DFT results

PBEsol on HSE06 geometries predicts that silicon-site boron adjacent to a vacancy on the silicon sublattice in 3C-silicon carbide (3C polytype, charge -1, spin 1, about Cs symmetry, nucleus: C with 3 Si at 1.84 Å, with the most spin) (remark: the ground state is unsure; may be spin-contaminated) has an isotropic ¹³C hyperfine coupling constant of 45.5 MHz, a ¹³C anisotropic hyperfine parameter b (A∥ = a + 2b) of 23.7 MHz and an integrated spin magnetization in the atom's Voronoi volume of 0.556 electrons.